DFT results

Within r2SCAN+rVV10, Fd-3m Ti2C(110) on Pm-3m K3AuO(110) is found to have a shortest distance across of 1.90 Å and an interface dipole of 2.89 eV.
P63/mmc Ti(0001) on P312 SrGeTeO6(0001) was studied in r2SCAN+rVV10, where its shortest distance across equals 1.88 Å and its interface dipole equals 3.69 eV.
rhombohedral NaHoS2(10-14)/cubic Si(100) was studied in r2SCAN+rVV10, where its shortest distance across equals 2.27 Å.
Within r2SCAN+rVV10, fcc Au(100)/monoclinic Bi2In4S9(100) is found to have a shortest distance across of 2.39 Å and an interface dipole of -0.451 eV.
C49 ZrSi2(010)/SiO2(001) [P4_12_12] was studied in r2SCAN+rVV10, where its shortest distance across equals 1.99 Å.
Within r2SCAN+rVV10, MoSi2-type TaNi2(110)/orthorhombic InSbS3(001) is found to have a shortest distance across of 2.15 Å and an interface dipole of 0.210 eV.
Within r2SCAN+rVV10, cubic TiC(100)/β-Ba2TiO4(001) is found to have a shortest distance across of 2.06 Å and an interface dipole of 1.89 eV.
Within r2SCAN+rVV10, R-3m PdCoO2(01-12) on P63mc AlN(0001)A, fit 2 is found to have a shortest distance across of 1.83 Å and an interface dipole of -1.04 eV.